Simulation summary

formula; space group; functional; energy separation between the two highest valence bands [eV]
NaTaSeS; P63mc; r²SCAN; 0.66
double perovskite ScLiK2F6; -; r²SCAN; 0.00
Cs2GaAlSe4; C2; r2SCAN+rVV10; 0.25
Sr2H2S; P-3m1, trigonal; r²SCAN; 0.84
SmSI; R-3m, rhombohedral; r2SCAN+rVV10; 0.54
Sr2BaF6; I4/mmm, tetragonal; r²SCAN; 0.00
SnAu2Cs2S4; Fddd, orthorhombic; r2SCAN+rVV10; 0.00
PaRb3Te4; Cmmm, orthorhombic; r2SCAN+rVV10; 0.22
MoAc3N5; I4/mcm, tetragonal; r²SCAN; 0.00
LiSbO3; Pnna, orthorhombic; r²SCAN; 0.14
TaBaLiS4; P2_1/m, monoclinic; r2SCAN+rVV10; 0.20
U3BaK4O12; Im-3m, cubic; r²SCAN; 0.00
NbAgCs2Se4; Fddd, orthorhombic; r2SCAN+rVV10; 0.00
Ba2BiAlO6; R-3m; r²SCAN; 0.08
Rb2B4O7; P-1, triclinic; r²SCAN; 0.00
C5H6O3; P2_12_12_1, orthorhombic; r2SCAN+rVV10; 0.00
Ga2SrSb2O7; R32, rhombohedral; r²SCAN; 0.29
LaSrSi4N7; P6_3mc, hexagonal; r²SCAN; 0.21
Ra3SrTe4; Cmmm; r2SCAN+rVV10; 0.00
LuSb2O4Cl; P4/mmm, tetragonal; r²SCAN; 0.94
K2CdN12; C2/m, monoclinic; r²SCAN; 0.09
Na2CsSbCl6; R3, rhombohedral; r2SCAN+rVV10; 0.89
ZnSiO3; Pbca, orthorhombic; r²SCAN; 0.00
Sc3GaO6; Cmc21; r²SCAN; 0.09
La2Te4O11; C2/c, monoclinic; r²SCAN; 0.13
PbHBrF2; P2_1/m, monoclinic; r²SCAN; 0.00
SnPb3Te4; Pm-3m, cubic; r2SCAN+rVV10; 0.65
Sn2Ir2VNb; Pm, monoclinic; r²SCAN; 0.02
C16H14F3NO3; P-1; r2SCAN+rVV10; 0.00
C15H9NO4; P-1, triclinic; r2SCAN+rVV10; 0.23
CdB3O3(OH)5·H2O; P-1, triclinic; r2SCAN+rVV10; 0.00
C14H13BrF4N2O; P-1, triclinic; r2SCAN+rVV10; 0.00